Computed values

| Compound | Space group | System | Theory | Remark | Result |
|---|---|---|---|---|---|
| amorphous indium gallium zinc oxide with an atomic ratio of In:Ga:Zn = 1:3:6 | - | Ga atom (bonded to 4 O at 1.85 to 1.91 Å), quenched, defect-free, sample ID 6 | r²SCAN with semicore states | such values missed their lab check; a learned potential made the glass | quadrupole interaction constant C_Q of the ⁷¹Ga nucleus 30.4 MHz |
| amorphous In-Ga oxide (In:Ga = 2:1) | - | O atom (bonded to 3 In at 2.08 to 2.13 Å), defect-free, quenched sample 4 | r²SCAN with semicore states | such values missed their lab check; a learned potential made the glass | ¹⁷O quadrupole coupling constant (C_Q) 3.41 MHz |
| α-quartz SiO2 | P3221 | Hf on Si's site next to interstitial O, in its lowest form at each charge | DD-r²SCAN | depends on the cell's size; not checked against measurements | relaxation volume of the defect with charge -2, electron chemical potential at the VBM 46.9 Å³; charge-state -2 relaxation volume, Fermi level pinned to the conduction band edge 5.6 Å³; slope of defect formation energy vs. (001) biaxial tensile strain, charge state -2, Fermi level at VBM -268 meV/%; rate of change of the formation energy with uniaxial-stress tensile strain along [100], q = -2, Fermi energy at the valence band edge, lowest value over orientations -132 meV/%; formation energy change per unit tensile strain under [100] uniaxial stress, highest value over orientations, q = -2, E_F at the valence band maximum -94 meV/% |
| baddeleyite-type HfO2 | - | N-La pair (N_O–La_Hf), charge -1, spin 1/2, on the O site with 4 Hf at a mean 2.20 Å, about C1 symmetry, nucleus: N with 3 Hf at 2.17 to 2.24 Å and 1 La at 2.42 Å, part of the defect and with the most spin | PBEsol on HSE06 geometries | this charge is never the stable one | ¹⁴N Fermi contact hyperfine constant 15.5 MHz; dipolar hyperfine coupling T of ¹⁴N (A∥ = A_iso + 2T) 31.6 MHz; C_Q(¹⁴N) 4.94 MHz; Voronoi spin population of the atom 0.700 electrons |